Computed values

Crystal	Space group	Case	Theory	Remark	Result
O2BrF	Cc, No. 9	-	HSE06+BSE	doubtful: the result may have an error that comes from the set-up or the analysis	energy of the lowest bright exciton 3.068 eV
C7H5P	Pc, No. 7	ε = +1% along [010], all other strain components zero	HSE06+BSE	-	energy of the lowest bright exciton 2.806 eV
SbNO	I2_12_12_1, No. 24	under uniaxial strain of -4.5% in the [001] direction	HSE06+BSE	-	energy of the lowest bright exciton 2.322 eV
AlSiO3	P-31m, No. 162	ε = +2% along [1-100], all other strain components zero	HSE06+BSE	-	energy of the lowest bright exciton 5.764 eV; refractive index at 589 nm with excitons 1.850